Computed values

Formula, Space group, System, Functional, Remark, Result
In2O, P63mc, lattice parameters set to Sc2O values, DFT-PBEsol, -, lowest optical phonon frequency at Γ (imaginary shown as negative) 55.49 cm-1
PtGe, P213, -, DFT-HSE06, -, lowest optical phonon frequency at Γ (imaginary shown as negative) 31.66 cm-1
Sn3PO4F3, P1, on the lattice of Ge3PO4F3, DFT-PBEsol, -, lowest optical phonon frequency at Γ (imaginary shown as negative) 63.83 cm-1; direction-averaged optical dielectric constant 3.792; long-wavelength refractive index n∞ averaged over polarisation directions 1.947
InGaBr6, C2, -, HSE06+D3(BJ), -, lowest optical phonon frequency at Γ (imaginary shown as negative) 58.88 cm-1
AlNiWTi, F-43m, -, DFT-r2SCAN, -, lowest optical phonon frequency at Γ (imaginary shown as negative) 166.9 cm-1
AuS2Br, C2221, -, rVV10, -, lowest optical phonon frequency at Γ (imaginary shown as negative) 34.29 cm-1
NbYSi, P4/nmm, -, PET-MAD-S 1.6 (machine-learned potential), -, lowest optical phonon frequency at Γ (imaginary shown as negative) 120.5 cm-1
CaLa2Te3, P-3m1, +1.8% shear strain between [0001] and [1-100], DFT-HSE06, -, lowest optical phonon frequency at Γ (imaginary shown as negative) 70.01 cm-1
B2 CuPd, Pm-3m, "under biaxial strain of -1.5% in the (111) plane, other dimensions fixed", DFT-r2SCAN, -, lowest optical phonon frequency at Γ (imaginary shown as negative) 218.6 cm-1
NiRuLa, Imma, -, DFT-PBEsol, -, lowest optical phonon frequency at Γ (imaginary shown as negative) 89.68 cm-1; electron-phonon coupling parameter 0.413; electron mean free path at room temperature 4.019 nm
Bi3SbSe2Te4, R3m, -, rVV10, -, lowest optical phonon frequency at Γ (imaginary shown as negative) 18.61 cm-1
CaLa2GeN, P4/mmm, -, DFT-HSE06, -, lowest optical phonon frequency at Γ (imaginary shown as negative) 76.08 cm-1
AuSr2P, R-3m, -, DFT-r2SCAN, -, lowest optical phonon frequency at Γ (imaginary shown as negative) 62.81 cm-1; lattice thermal conductivity (κxx + κyy + κzz)/3 at room temperature 1.268 W/mK; κph(300 K) perpendicular to the c axis 1.380 W/mK; lattice thermal conductivity in the c direction at room temperature 1.044 W/mK; average lattice thermal conductivity of the isotopically pure crystal at room temperature 1.268 W/mK
SnO2, Pbca, -, DFT-PBEsol, -, lowest optical phonon frequency at Γ (imaginary shown as negative) 93.13 cm-1
Pt4Ti4Ge3Si, Pmm2, -, DFT-PBEsol, -, lowest optical phonon frequency at Γ (imaginary shown as negative) 80.05 cm-1
graphite (C), P63/mmc, strained +1.2% in shear between [11-20] and [0001], BEEF-vdW, doubtful: it relaxed to a cell whose proportions differ from the given one's by over 8%, lowest optical phonon frequency at Γ (imaginary shown as negative) 26.98 cm-1